Q: What does PBE0-D4//rev-vdW-DF2 give for solid Zr(C14H14)Cl2 (C14H14 has SMILES c1c[cH-]c(C2CCC2c2ccc[cH-]2)c1) (4 formula units per primitive cell of the P21/c molecular crystal) (remark: the same calculation in rev-vdW-DF2 missed its lab check on differences between like compounds)?
A: The energy of sublimation in the static-lattice approximation is 111.1 kJ mol⁻¹, the Δ_subH at 298 K (approximated by static Δ_subE − 2RT) is 106.1 kJ mol⁻¹ and the D4 dispersion contribution to the static sublimation energy is 106.6 kJ mol⁻¹.

Q: What does HSE06 on r²SCAN geometries give for a Ga atom (bonded to 4 O; 3.35 Å from the defect) at interstitial H (charge +1; as a hydroxyl; nearest metals In at 2.4 Å, In at 2.6 Å, Ga at 2.9 Å, Ga at 3.0 Å and Zn at 3.2 Å) in low-density amorphous structure of InGaZnO4 at 5.24 grams per cubic centimetre (remark: such values missed their lab check; a learned potential made the glass)?
A: The gallium-71 quadrupolar coupling C_Q is 14.2 MHz.

Task: estimate the scalar-relativistic PBE0 result for a neutral Sr atom interacting with a neutral Cs atom in vacuum (head-on impact, CM-frame energies, lowest electronic state obtained) (remark: not checked against measurements).
Answer: classical turning point at 1000 eV 0.705 Å and classical turning point at 3000 eV 0.4978 Å

Q: What does r²SCAN+rVV10 give for tetragonal (P42/nmc) ZrO2 with Li on 6.25% of the cation sites and compensating vacancies on 4.69% of the O sites (stress-free, one quasi-random Zr30Li2O61 cell) (remark: not checked against measurements)?
A: The computed Eg (counting any defect levels) is 4.39 eV.

Task: estimate the ωB97M-V/SMD//B3LYP-D4 result for the third transition state in the aqueous cleavage of the Si-O bond of Si(OSiH3)2(OH)-OSiH3 (a cluster model of SiO2) by HF2⁻ with NH4⁺ (3 further explicit waters, etchant at 1 mol/L, its parts already together, associative path; at this point: Si-O breaks).
Answer: Si(central)–O(leaving) Wiberg index 0.22, IAO atomic charge at the Si centre 1.93 e and IAO charge on the leaving O -0.88 e

Task: estimate the r²SCAN+rVV10 result for an unsupported w-ZnO(0001) film (P6_3mc, 2 cation layers) (bare, faces named by its polarization as cut) (remark: not checked against measurements; the film left that phase as it relaxed, and what it became depends on the search).
Answer: mean bond length of oxygen with 3 cation neighbours on the negatively polarised face 1.87 Å and average net Bader charge of O with 3 cation neighbors at the P− surface -1.27 e

Q: What does PBEsol give for Ca-doped polar orthorhombic Hf0.5Zr0.5O2 (Pca2₁) with Ca on 3.12% of cation sites and charge-compensating vacancies on 1.56% of O sites ((001)-oriented film, ε = -3% (biaxial), one Zr16Hf15CaO63 special quasirandom structure, monodomain, x1 along the long cell axis, x3 along P referenced to fluorite) (remark: not checked against measurements)?
A: The stiffness tensor element c11 is 440 GPa, the stiffness tensor element c22 is 374 GPa, the stiffness tensor element c33 is 416 GPa, the stiffness tensor element c23 is 157 GPa, the stiffness tensor element c13 is 151 GPa and the stiffness tensor element c12 is 216 GPa.

Task: estimate the r²SCAN-D4/SMD//B3LYP-D4 result for Si–H bond scission by HF(aq) in the Si(SiH3)(OH)2–H cluster model of Si (1 M etchant, 3 more waters treated explicitly, associative channel) (remark: this method missed its lab check; the change with temperature is unreliable).
Answer: common logarithm of the transition-state theory (TST) rate per bond per second in 1 molar etchant at 80 °C 4.5

Task: estimate the ωB97M-V//ωB97X-D3(BJ) result for gaseous Fe(CO) (name: carbonyliron) (remark: a ground state's spin is unsure).
Answer: Fe 4s AO contribution to the ionized MO (vertical ionization) 72 %, C 2s AO contribution to the ionized MO (vertical ionization) 10 %, proportion of the orbital vacated on vertical ionisation lying outside the occupied shells of the free atoms 15 % and root-mean-square radius of the orbital emptied on vertical ionisation 1.7 Å

Task: estimate the ωB97X-D3(BJ) result for the homogeneous gas reaction WOF4 + SiCl2 → WO(SiCl2F)F3 (bond insertion).
Answer: ΔS of reaction at 1 bar and 298 K -153.2 J/(mol K) and ΔZPE of reaction 5.9 kJ mol⁻¹

Task: estimate the rev-vdW-DF2 with spin-orbit coupling result for a 5-layer stack of WSe2 in AbA BcB CaC BcB CbC stacking (sites labeled bottom to top, uppercase for anions and lowercase for cations) (remark: not checked against measurements).
Answer: valence-band maximum (VBM) at Γ vs. vacuum above the slab -5.012 eV, layer 1 contribution to the VBM (layers counted from the bottom) 3 %, layer 2 contribution to the VBM (layers counted from the bottom) 24 %, layer 3 contribution to the VBM (layers counted from the bottom) 44 %, layer 4 contribution to the VBM (layers counted from the bottom) 25 % and layer 5 contribution to the VBM (layers counted from the bottom) 4 %

Q: What does PBEsol give for rutile TiO2 with 2 Al for Ti and 1 O vacancy in 8 formula units (lowest arrangement found, (101) film strained 50% of the way to the lattice of MoO2, space group P1, the ideal rutile cell's axes, single domain at 0 K and fixed strain) (remark: the same calculation in r2SCAN+rVV10 missed its lab check; the cell is polar, so this may be a frozen ferroelectric's response; undoped rutile TiO2 comes out much too soft)?
A: The cross-plane relative permittivity εr from the D–E chord between ±1 MV/cm is 70.1, the field-induced polarization perpendicular to the film at 1 MV/cm, for the stiffer field polarity is 5.87 μC/cm2 and the capacitive energy density at 1 MV/cm (E ⊥ film plane, stiffer bias direction) is 2.86 J/cm³.

Task: estimate the PBEsol result for (La, Sc) co-substituted perovskite SrTiO3 (2 La on Sr sites and 2 Sc on Ti sites per 8 formula units) (one quasi-random cell, stress-free, space group Cc, pseudocubic axes a ≤ b ≤ c, single domain at 0 K and fixed strain) (remark: the same calculation in r2SCAN+rVV10 missed its lab check; the cell is polar, so this may be a frozen ferroelectric's response; its symmetry isn't settled; omits the quantum motion that keeps real SrTiO3 non-polar).
Answer: lowest principal static dielectric constant 64.9, intermediate principal static relative permittivity 66.4 and largest eigenvalue of the static dielectric tensor 76.8

Task: estimate the CCSD(T)//ωB97X-D3(BJ) result for the gas-phase dissociative electron attachment e⁻ + SiBr(OMe)2 → Si(OMe)2 + Br⁻ (remark: not checked against measurements).
Answer: thermochemical threshold at 0 K -1.29 eV

Q: What does HSE06 give for a defect pair of substitutional Hf on the Al site and the Al vacancy in sapphire (Al2O3) (most stable configuration on the diffusion path) (remark: not checked against measurements)?
A: The P_min (q = -2, EF at VBM), lowest principal value of the elastic dipole tensor Pij (P > 0 for expansion) is 16.9 eV, the median eigenvalue of Pij for q = -2 and EF = Ev (positive = lattice expansion) is 20.9 eV and the P_max(q = -2, EF = E_VBM), largest eigenvalue of the elastic dipole tensor (positive = expansion) is 31.2 eV.

Q: What does r²SCAN+rVV10 give for a vacuum-separated HfO2 (100) slab containing 8 cation planes and constructed from the tetragonal structure (space group P42/nmc) (indices for (a, b, c) = (3.6, 3.6, 5.2) Å, 1 NH3(ads) per 37 Å² on each side) (remark: not checked against measurements; it may have no barrier to the lower form; only metastable)?
A: The mean Bader charge of the cations in cation layer 1, counted inward from the surface and averaged over the two faces is 2.60 e, the mean Bader charge of the cations in cation layer 2, counted inward from the surface and averaged over the two faces is 2.67 e, the mean Bader charge of the cations in cation layer 3, counted inward from the surface and averaged over the two faces is 2.66 e and the mean Bader charge of the cations in cation layer 4, counted inward from the surface and averaged over the two faces is 2.67 e.

Task: estimate the r²SCAN+rVV10 result for pseudomorphic W on Ag(110) (3 monolayers).
Answer: work function (WF) 4.40 eV, shortest bond from the contact layer to a substrate Ag atom 2.97 Å, average Bader charge of the first-layer atoms 0.25 e, absolute value of the Hirshfeld-projected spin moment per atom, top layer 0.00 μ_B and top-layer εd relative to EF 0.10 eV

Q: What does PBEsol + Landauer transport give for the bcc Mo(110) / D513 Ni2Al3(11-20) junction (listed from the bottom up, matched at 9:2 surface cells, strained by up to 1.9%, each crystal's close-packed rows turned from the last one's by 12°) (remark: the same calculation in r2SCAN missed its lab check on sharp joins of pure metals; an idealized interface)?
A: The resistance–area product (RA) is 2.05 fΩ m², the R̄ (incident from bottom Mo) is 74.3 %, the mean electron reflection probability, upper Ni2Al3 side is 49.9 % and the Landauer conductance per unit area is 0.3024 ×10¹⁵ S/m².

Q: What does DLPNO-CCSD(T)/CBS//B3LYP-D4 plus ωB97M-V/SMD solvation give for the formation of CH3COOH and Si(GeH3)3(OGeH3) from CH3C(O)OOH and Si(GeH3)4 in aqueous solution (in pure water, 1 M undissociated molecules, continuum solvation only) (remark: checked against only a few measurements)?
A: The reaction free energy at 25 °C is -405.8 kJ mol⁻¹.

Task: estimate the HSE06 on r²SCAN geometries result for a Zn atom (neighbours O at 2.01, 2.01 and 2.15 Å; H at 1.68 Å; nearest metal Ga at 3.06 Å; 1.68 Å from the defect) at interstitial H (charge -1; as H on metal; nearest metals Zn at 1.7 Å, Ga at 1.7 Å, Zn at 3.1 Å, Ga at 3.2 Å and Zn at 3.2 Å) in amorphous Ga-Zn oxide (Ga:Zn = 5:1) (remark: such values missed their lab check; a learned potential made the glass; usually not the lowest form at this charge; includes a lasting rearrangement of the glass).
Answer: C_Q(⁶⁷Zn) -19.0 MHz and asymmetry ηQ of the quadrupole coupling tensor 0.88

Q: What does r²SCAN+rVV10 on rev-vdW-DF2 geometries give for an ordered monolayer of the carboxylic acid C13H23F3O2 (R-COOH → RCOO* + ½ H2, R = 12,12,12-trifluorododecyl) on clean molybdenum (110) surface (packing density 3.58 molecules/nm², 1 per supercell) (remark: not checked against measurements; a carboxylate has bent over, and binds through its carbon too)?
A: The energy of reaction per attached molecule starting from the unfunctionalised substrate and the gas (negative if downhill) is -3.59 eV.

Q: What does ωB97M-V//ωB97X-D3(BJ) give for gaseous Mo(allyl)3 (name: tris(allyl)molybdenum)?
A: The molybdenum 4d content of the orbital containing the added electron in the relaxed negative ion is 63 %, the carbon 2p content of the orbital containing the added electron in the relaxed negative ion is 26 %, the hydrogen 1s content of the orbital containing the added electron in the relaxed negative ion is 7 % and the root-mean-square radius of the excess electron's orbital at the optimized anion geometry is 1.7 Å.

Q: What does harmonic transition-state theory on RPBE//rev-vdW-DF2 give for the reaction Ru(acac)3* + O* → Ru(acac)2* + CH3C(O)2CHC(CH3)O* on Ru(0001) (acac: acetylacetonate) (remark: the saddle is only one stage's, and another may be higher; DFT didn't follow the whole path)?
A: The log10 of the site-normalized backward rate constant in s⁻¹ at unit coverages, 300 °C is 4.4.

Task: estimate the B3LYP-D4/C-PCM result for the third transition state in the aqueous cleavage of the Si-N bond of SiF3-N(SiH3)2 (a cluster model of silicon nitride) by NH2OH (by its O) (3 further explicit waters, etchant at 1 mol/L, associative path; at this point: Si-O forms).
Answer: internuclear distance of the scissile Si–N bond to the leaving group 1.969 Å, imaginary-mode frequency νi (magnitude) 70 cm-1, incipient Si–O bond length 2.672 Å and attack angle relative to the bond to the leaving group 86 deg